| compound | symmetry | method | result |
|---|---|---|---|
| SrPbAlNbO6 | P4_2/mmc, tetragonal | HSE06 hybrid DFT | calculated least direct gap 3.89 eV; calculated band gap with spin-orbit coupling 3.60 eV |
| B3P4N3Se2 | P3, trigonal | HSE06 hybrid DFT | calculated least direct gap 3.15 eV |